Calculated properties

Hf-Cr-Pd compound Hf2CrPd (space group No. 225) by PBEsol → density of states within about 0.2 eV of the Fermi energy 0.755 states/eV per atom, mean carrier speed at the Fermi energy 2.490 10⁵ m/s, modulus of rigidity (Hill average) 59.94 GPa, VRH Young's modulus 160.7 GPa, c11 259.2 GPa, c12 122.3 GPa
zirconium indium nitride (Zr2InN) (space group No. 166), on the lattice of Ti2InN by rVV10 → density of states within about 0.2 eV of the Fermi energy 0.321 states/eV per atom, mean carrier speed at the Fermi energy 4.747 10⁵ m/s
chromium palladium platinum nitride (Cr6PdPtN2) (space group No. 225) by r²SCAN+rVV10 → density of states within about 0.2 eV of the Fermi energy 1.294 states/eV per atom
Mn-Pd compound MnPd3 (space group No. 221), on the lattice of MnNi3 by WC → density of states within about 0.2 eV of the Fermi energy 1.002 states/eV per atom, mean carrier speed at the Fermi energy 3.276 10⁵ m/s, spin polarization ratio near the Fermi energy 46.18 %, highest spin moment of any atom 3.154 Bohr magnetons; vs measured: unstrained MnPd3 (tetragonal, I4/mmm): ordered moment 4.1 μB (for Mn, 77 K)